Ti(OiPr)4 adsorbed on hydroxylated β-Ga2O3(010), with 5.8 terminal OH and 5.8 bridging OH per nm², molecular adsorption, coverage 0.49 nm⁻² by rev-vdW-DF2//r2SCAN+rVV10 (remark: not checked against measurements) => adsorption energy (negative if bound) -1.57 eV